Computed values

When CaLaCrTiO$_{6}$ in Pc is calculated with r²SCAN+U, the MFP above which phonons contribute half of κ$_{L}$ at 600 K from the Boltzmann transport equation with r²SCAN+U is 28.1 nm and the r2SCAN+U BTE 4ph share of heat-carrying phonon scattering at T = 600 K is 13.3 %.
When CaBi$_{2}$ (130) in Cmcm is calculated with r2SCAN, the E$_{surf}$ is 0.4 J/m2.
We ran HSE06+D3 on Sb$_{2}$Te$_{3}$ in Pnma and found that its net magnetic moment μ is 0.0 μB per atom.
We ran a fit to the RPA's screening (on r²SCAN's bands) on langasite-type La$_{3}$Zn$_{3}$Ge$_{2}$SbO$_{14}$ and found that its screening parameter is 1.40 Å⁻¹.
We ran Meep, on r²SCAN with the gap of HSE06 on Gd(CN2)F in Cmcm and found that its wire-grid polarizer extinction ratio at 248 nm is 4.9 dB and its pass-axis transmittance of the wire grid at 248 nm is 84 %.
We ran r²SCAN+rVV10 on MgGa$_{2}$PbAs$_{4}$ (103) in I-42m and found that its valence band maximum below the vacuum level is 5.0 eV.
When Sc$_{2}$UO$_{6}$ in P321 is calculated with r2SCAN, the rigidity modulus is 54 GPa and the Young's modulus of elasticity is 145 GPa.
We ran r2SCAN on Ca2NiPd2 in Cmce and found that its net magnetic moment μ is 0.0 μB per atom.
When YbNi$_{4}$P$_{2}$ in P4$_{2}$/mnm is calculated with r2SCAN, the heat of formation is -0.8 eV/atom.
When Rb$_{2}$Ta$_{15}$O$_{32}$ in R-3 is calculated with r2SCAN, the V/N is 13 A^3/atom.
We ran r²SCAN+rVV10 on PbSi$_{3}$Te$_{4}$ in Pm-3m and found that its heat of formation is 0.2 eV/atom.
When MnWO4 in P2/c is calculated with r²SCAN+rVV10, the largest local moment is 4.05 Bohr magnetons, the magnetisation μ$_{0M}$ is 0.00 T and the energy gain of the FM state over the most stable alternative spin configuration is -25 meV per magnetic atom. Experiment gives it an ordered moment of 4.42 μB (for Mn).
We ran Boltzmann equation in PET-MAD, on a structure that the potential relaxed and DFT didn't on Ca$_{3}$N$_{2}$ in Ia-3 (temperature: 300, grain: 20) and found that its orientationally averaged κ$_{ph}$ at room temperature from the BTE with MLIP force constants is 5.45 W/(m·K), its lattice thermal conductivity along the most conductive direction at room temperature from the Boltzmann transport equation with a machine-learned potential is 5.45 W/(m·K), its lattice contribution to the thermal conductivity at room temperature, minimized over direction (Boltzmann equation, ML interatomic potential) is 5.45 W/(m·K), its MLIP-based Boltzmann-transport lattice thermal conductivity anisotropy (highest/lowest direction) at room temperature is 1.00, its mean phonon thermal conductivity κ$_{ph}$ at room temperature for isotopically pure material (Boltzmann transport, machine-learned force field) is 5.47 W/(m·K) and its avg. phonon linewidth/frequency (300 K, BTE, ML potential) is 2.40 %.
When YZrN$_{2}$ in R-3m is calculated with anisotropic Eliashberg theory in r²SCAN, the anisotropic Eliashberg T$_{c}$ (r2SCAN) is 2.0 K.
When BaSr$_{2}$Sn$_{3}$O$_{9}$ in C2 is calculated with r²SCAN+rVV10, the net magnetic moment μ is 0.0 μB per atom.
We ran Boltzmann equation in PET-MAD, on a structure that the potential relaxed and DFT didn't on Zn3Al2P2S3 in C2 (temperature: 300, grain: 20) and found that its orientationally averaged lattice thermal conductivity κ$_{lat}$ with grain-boundary scattering (d = 20 nm, T = 300 K, ML potential, BTE) is 2.09 W/(m·K).
We ran HSE06+D3 on orthorhombic-I HfO$_{2}$ in Pbca and found that its calculated electronic band gap is 6.0 eV. In the lab, HfO2 (phase not stated) shows a band gap of 5.6 eV (approximate, gate dielectric).
We ran r²SCAN, from the optical spectrum on Lu$_{2}$AsTe in R-3m (wavelength: 633, thickness: 10) and found that its ħω_p (Drude) is 4.19 eV.
When Sr$_{4}$Pt in Cmce is calculated with r2SCAN, the spectral width of the hyperbolic region is 0.00 eV, the chroma in the L*a*b* color space is 9, the L* colour parameter is 83, the colour coordinate a* is -3, the colour coordinate b* is 9 and the minimum principal-axis plasma energy ħω_p,min is 1.80 eV.
We ran B3LYP on CuAlSeS in I2$_{1}$2$_{1}$2$_{1}$ (remark: without LO-TO splitting) and found that its highest phonon wavenumber at q = 0 (without LO–TO splitting) is 401 1/cm.
When BaAs$_{2}$O$_{6}$ in C2/c is calculated with Boltzmann equation in r²SCAN, the proportion of κ$_{L}$ due to wave-like phonon tunnelling at room temperature (Boltzmann equation, r2SCAN) is 6.38 %, the ratio of κ$_{L}$ in the most conductive direction to that in the least conductive at room temperature (Boltzmann transport, r²SCAN) is 2.17, the lowest directional κ$_{L}$ at room temperature (r2SCAN) is 2.79 W/(m·K), the mean relative phonon linewidth at room temperature (BTE, r2SCAN) is 1.48 % and the r2SCAN BTE lattice thermal conductivity at room temperature, averaged over x, y and z is 3.97 W/(m·K).
We ran r²SCAN+rVV10 on Ni$_{7}$InAs$_{2}$ (114) in I4/mmm (spin polarisation off) and found that its work function Φ is 4.9 eV.
When AlGe$_{2}$Bi in Cc is calculated with r²SCAN+rVV10, the theoretical density is 5.81 g/cm3, the energy relative to the most stable decomposition products is 88 meV atom⁻¹, the cohesive energy E$_{c}$ is 3.52 eV/atom and the density of states at the Fermi level is 0.01 per eV per atom.
We ran r²SCAN with independent particles and HSE06's gap, at 589 nm on In2W3O12 in Pbcn and found that its birefringence at 589 nm (if below the direct band gap) is 0.007 and its refractive index n at 589 nm (below the direct band gap) is 1.77.